YLuH4 in P4/mmm (SL with (m, n) = (1, 1)) was studied in GGA-PBEsol, where its compression modulus equals 93 GPa. Within GGA-PBEsol, La5ScO9 in Cm (remark: doubtful: the cell and its end members may not have kept one structure) is found to have a mixing energy relative to Sc2O3 and La2O3 in the C2/m structure of 35.72 meV atom⁻¹. Within HSE12, HfRh2Ni in P4/mmm is found to have a lowest optical phonon frequency at Γ (imaginary shown as negative) of 140.2 1/cm. Within GGA-PBEsol, Y2HfN3 in I4/mmm is found to have a calculated VBM–CBM gap of 0.00 eV. TiNiGe in Pnma (-1.5% biaxial strain in the (001) plane) was studied in r²SCAN, where its strain energy per atom equals 5.927 meV atom⁻¹ and its mean in-plane normal stress in the tension-positive convention equals -4.725 GPa. Within r²SCAN, Zr2TaNb5S12 in P1 is found to have an effective mass of electrons of 0.52 m₀. CsVOBr3Cl in P1 (in the unit cell of RbVOBr3Cl) was studied in rVV10 (remark: without LO-TO splitting), where its highest phonon wavenumber at q = 0 (without LO–TO splitting) equals 954 1/cm. LiYPdSn in F-43m was studied in MVS, where its calculated VBM–CBM gap equals 0.25 eV. Within HSE, ZrIn3 in I4/mmm ((001) plane strained biaxially by +2.4%, remaining dimensions unchanged) (remark: without LO-TO splitting) is found to have a highest phonon wavenumber at q = 0 (without LO–TO splitting) of 163 1/cm. HfZrN2O in I4mm was studied in GGA-PBEsol (remark: without LO-TO splitting), where its highest phonon wavenumber at q = 0 (without LO–TO splitting) equals 775 1/cm. BClBrI in P21/m was studied in rVV10 (remark: without LO-TO splitting), where its highest phonon wavenumber at q = 0 (without LO–TO splitting) equals 836 1/cm. Within r²SCAN, V2WRh in P4/mmm (remark: doubtful) is found to have an intrinsic resistivity at 300 K of 83.5 uOhm cm.